{"formula": "OH-terminated amorphous SiO2 (4.1 OH nm⁻²)", "case": "reaction O-H* + SiMe3(OMe) → O-SiMe3* + MeOH (SiMe3(OMe) = methoxytrimethylsilane), A = 1.45 nm², P = 10 Pa", "xc": "transition-state theory on r2SCAN+rVV10", "remark": "not checked against measurements; one patch of a glass that a learned potential made; the slab has a lower form", "−kB d ln k_des/d(1/T) of the gaseous product at 250 °C [eV]": 0.36, "log10 of the prefactor of desorption of the gaseous product in s⁻¹ at 250 °C": 15.8, "log10 of the rate coefficient for desorption of the gaseous product in s⁻¹ at 250 °C": 12.3}
{"formula": "OH-terminated amorphous HfO2 (6.7 OH nm⁻²)", "case": "reaction O-H* + MoF6 → O-MoF5* + HF (with that O pulled off the surface), A = 1.19 nm², P = 10 Pa", "xc": "transition-state theory on optB88-vdW//r2SCAN+rVV10", "remark": "not checked against measurements; one patch of a glass that a learned potential made; other bonds change too; with estimated vibrations", "−kB d ln k_des/d(1/T) of the gaseous product at 250 °C [eV]": 0.64, "log10 of the rate coefficient for desorption of the gaseous product in s⁻¹ at 250 °C": 10.9}
{"formula": "amorphous Si3N4, surface groups: 4.3 NH2/nm² + 4.3 NH/nm²", "case": "reaction Ru(tmm)(CO)3 → Ru(tmm)(CO)2* + CO (Ru(tmm)(CO)3 = tricarbonyl(trimethylenemethane)ruthenium) at a full inhibitor layer of HCOOH (bound by HCOOH + NH2* → CHO2* + NH3; 4.3 per nm²), A = 1.16 nm², P = 10 Pa", "xc": "transition-state theory on r2SCAN+rVV10", "remark": "not checked against measurements; its edge-sharing tetrahedra may be unusually reactive; one patch of a glass that a learned potential made; the slab has a lower form; with estimated vibrations", "−kB d ln k_des/d(1/T) of the gaseous product at 250 °C [eV]": 0.22, "log10 of the prefactor of desorption of the gaseous product in s⁻¹ at 250 °C": 14.2, "log10 of the rate coefficient for desorption of the gaseous product in s⁻¹ at 250 °C": 12.1}
{"formula": "hydroxylated m-ZrO2(-111) with 4.5 bridging OH/nm²", "case": "reaction O-H* + HfCp(NMe2)3 → O-Hf(C5H5)(NMe2)2* + HNMe2 (HfCp(NMe2)3 = (cyclopentadienyl)tris(dimethylamido)hafnium), A = 1.33 nm², P = 10 Pa", "xc": "transition-state theory on optB88-vdW//r2SCAN+rVV10", "remark": "not checked against measurements; a lower, reacted state exists", "−kB d ln k_des/d(1/T) of the gaseous product at 250 °C [eV]": 1.27, "log10 of the rate coefficient for desorption of the gaseous product in s⁻¹ at 250 °C": 5.5}